Computed values

Q: What does DFT-HSE06 give for a Li_{Zr} center in Zr2Si (I4/mcm) (site fraction 1/16)?
A: The near-Fermi-level density of states (DOS, window half-width ≈ 0.4 eV) is 0.500 states/eV per atom.